First-principles data

Calculations on TaW2Ga (P4/mmm) with r2SCAN yield a N(E) within ~0.2 eV of EF of 0.632 states/eV per atom, a mean Fermi velocity ⟨vF⟩ of 3.618 10⁵ m/s, a Drude plasma energy ħω_p averaged over directions of 4.286 eV, a bare in-plane plasma frequency ωp,ab of 3.544 eV, a c-axis Drude plasma frequency of 5.477 eV and a ⟨ρλ⟩ (orientational average) of 11.31 10⁻¹⁶ Ω m².
With LDA (VWN), we obtain for Pd3Ti4V (P4/mmm) a N(E) within ~0.2 eV of EF of 1.196 states/eV per atom.
With OFR2, we obtain for Ag2NbTa3W2 (Pmm2) a N(E) within ~0.2 eV of EF of 0.877 states/eV per atom.
With LDA, we obtain for WSiC2 (R3m) a N(E) within ~0.2 eV of EF of 0.389 states/eV per atom and a mean Fermi velocity ⟨vF⟩ of 3.462 10⁵ m/s.
Calculations on Cd2LaMg (R-3m) (on the lattice of MgLaAg2) with r2SCAN yield a N(E) within ~0.2 eV of EF of 0.511 states/eV per atom, a mean Fermi velocity ⟨vF⟩ of 5.659 10⁵ m/s, a Drude plasma energy ħω_p averaged over directions of 4.360 eV, a bare in-plane plasma frequency ωp,ab of 4.206 eV, a ⟨ρλ⟩ (orientational average) of 15.63 10⁻¹⁶ Ω m² and a ρ0λ within the basal plane of 17.65 10⁻¹⁶ Ω m².
Calculations on LaYPS (R3m) with optB88-vdW yield a N(E) within ~0.2 eV of EF of 0.359 states/eV per atom and a mean Fermi velocity ⟨vF⟩ of 6.539 10⁵ m/s.
With HSE06, we obtain for IrNiW2 (Pmm2) (-1.5% uniaxial strain along [100]) a N(E) within ~0.2 eV of EF of 0.469 states/eV per atom, a mean Fermi velocity ⟨vF⟩ of 5.582 10⁵ m/s, a total energy per atom referenced to zero strain of 5.106 meV/atom and a uniaxial stress σ (positive in tension) of -8.174 GPa.
With HISS, we obtain for GeRhSc (P-62m) (on the lattice of ScCuGe) a N(E) within ~0.2 eV of EF of 0.250 states/eV per atom.
Calculations on TiTaCu2 (Pmmm) with r2SCAN yield a N(E) within ~0.2 eV of EF of 0.912 states/eV per atom and a mean Fermi velocity ⟨vF⟩ of 4.103 10⁵ m/s.
Calculations on Ag2Al2La (I4/mmm) (+1.5% biaxial strain in the (110) plane, other dimensions held) with r²SCAN+SOC yield a N(E) within ~0.2 eV of EF of 0.581 states/eV per atom, a total energy per atom referenced to zero strain of 5.323 meV/atom and an average in-plane stress (σxx + σyy)/2 (tensile > 0) of 2.504 GPa.
Calculations on Lu3SnC (Pm-3m) (on the lattice of Sc3SnC) with HSE06 yield a N(E) within ~0.2 eV of EF of 0.302 states/eV per atom.
With r²SCAN+SOC, we obtain for In2Ir (C2/m) (+4.5% biaxial strain in the (001) plane) a N(E) within ~0.2 eV of EF of 0.471 states/eV per atom.
Calculations on Nb4W5 (P-3m1) with HSE06 (remark: doubtful) yield a N(E) within ~0.2 eV of EF of 0.500 states/eV per atom.
With SCAN+rVV10, we obtain for CGe5Si2 (Cmm2) a N(E) within ~0.2 eV of EF of 0.059 states/eV per atom.
With r2SCAN, we obtain for TiRhNiCu (Pmmm) a N(E) within ~0.2 eV of EF of 0.253 states/eV per atom and a mean Fermi velocity ⟨vF⟩ of 3.181 10⁵ m/s.
Calculations on Zn2Cu3Ge (R-3m) with LDA yield a N(E) within ~0.2 eV of EF of 0.264 states/eV per atom.
Calculations on CoGa2Nb (P4/mmm) (on the lattice of VCoGa2) with WC yield a N(E) within ~0.2 eV of EF of 0.497 states/eV per atom, a mean Fermi velocity ⟨vF⟩ of 4.041 10⁵ m/s, a spin polarization P close to the Fermi level of 21.18 % and a maximum local spin moment of 0.237 μ_B.
Calculations on CaCuPtSi2 (I-4m2) with rVV10 yield a N(E) within ~0.2 eV of EF of 0.460 states/eV per atom.
With HSE06, we obtain for SrLi2 (P6/mmm) a N(E) within ~0.2 eV of EF of 0.545 states/eV per atom and a mean Fermi velocity ⟨vF⟩ of 6.916 10⁵ m/s.
Calculations on Hf3Se2 (I4/mmm) with r²SCAN+rVV10 yield a N(E) within ~0.2 eV of EF of 0.290 states/eV per atom.
With HSE06, we obtain for NbTe (P-6m2) a N(E) within ~0.2 eV of EF of 0.540 states/eV per atom and a mean Fermi velocity ⟨vF⟩ of 5.441 10⁵ m/s.
With LDA, we obtain for AgO2Pd (Pmmm) a N(E) within ~0.2 eV of EF of 0.412 states/eV per atom and a mean Fermi velocity ⟨vF⟩ of 3.363 10⁵ m/s.
With PBEsol, we obtain for Pt3Ag2Cu (P-3m1) (+2% uniaxial strain along [11-20], other dimensions held) a N(E) within ~0.2 eV of EF of 0.434 states/eV per atom, a total energy per atom referenced to zero strain of 6.236 meV/atom and a uniaxial stress σ (positive in tension) of 6.387 GPa.
With LDA, we obtain for Mo3Sn2V3 (R32) (on the lattice of V3Mo3Ge2) a N(E) within ~0.2 eV of EF of 0.399 states/eV per atom.
With r2SCAN, we obtain for P2ScTi (R-3m) (at 20 GPa) a N(E) within ~0.2 eV of EF of 0.428 states/eV per atom and a mean Fermi velocity ⟨vF⟩ of 5.159 10⁵ m/s.
Calculations on NiTa2Ti (P4mm) with r2SCAN yield a N(E) within ~0.2 eV of EF of 0.730 states/eV per atom, a mean Fermi velocity ⟨vF⟩ of 2.471 10⁵ m/s, a Drude plasma energy ħω_p averaged over directions of 3.139 eV, a bare in-plane plasma frequency ωp,ab of 3.555 eV, a c-axis Drude plasma frequency of 2.071 eV and a ⟨ρλ⟩ (orientational average) of 16.31 10⁻¹⁶ Ω m².
Calculations on 1T-S2Ta with rVV10 yield a N(E) within ~0.2 eV of EF of 0.543 states/eV per atom and a mean Fermi velocity ⟨vF⟩ of 4.954 10⁵ m/s.
Calculations on AlGa2 (Fd-3m) with PBEsol yield a N(E) within ~0.2 eV of EF of 0.398 states/eV per atom, an elastic constant C11 of 56.77 GPa, an elastic constant C12 of 59.21 GPa and an elastic constant C44 of -13.15 GPa.
With vdW-DF-C09, we obtain for SiTi (P63/mmc) a N(E) within ~0.2 eV of EF of 0.571 states/eV per atom and a mean Fermi velocity ⟨vF⟩ of 4.912 10⁵ m/s.
With HSEsol, we obtain for Pt3RhZn4 (P4/mmm) a N(E) within ~0.2 eV of EF of 0.130 states/eV per atom.
Calculations on Al4W (I4/m) with HISS+SOC yield a N(E) within ~0.2 eV of EF of 0.343 states/eV per atom.
With r2SCAN, we obtain for C5Ge2Si3 (Imm2) a N(E) within ~0.2 eV of EF of 0.285 states/eV per atom.